Crystal & System & Theory & Remark & Reacting Si-Cl distance at the transition state [Å] & Reacting Mo-O distance at the transition state [Å] & Reacting Si-O distance at the transition state [Å] & Reacting Mo-Cl distance at the transition state [Å] \\
\hline
amorphous HfO2 film surface with an areal OH density of 6.7/nm² & reaction O-[C4H12NSi]* + MoO2Cl2 → O-MoO2Cl* + [C4H12NSi]Cl at a full inhibitor layer of bis(dimethylamino)dimethylsilane (bound by SiMe2(NMe2)2 + H* → SiC4H12N* + C2H7N; 1.7 per nm²), less one molecule per cell,, 1.19 nm² cell & r2SCAN+rVV10 & one patch of a glass that a learned potential made & 2.30 & 1.92 & 2.08 & 2.77 \\
rutile SnO2(110) with 4.7 nm⁻² terminal OH and 4.7 nm⁻² bridging OH & reaction O-[C3H9Si]* + MoCl5 → O-MoCl4* + [C3H9Si]Cl at a full inhibitor layer of (dimethylamino)trimethylsilane (bound by SiMe3(NMe2) + H* → SiC3H9* + C2H7N; 2.3 per nm²), less one molecule per cell,, 1.29 nm² cell & r2SCAN+rVV10 & an unconfirmed saddle; sensitive to the slab's thickness & 2.22 & 2.72 & 1.97 & 2.46 \\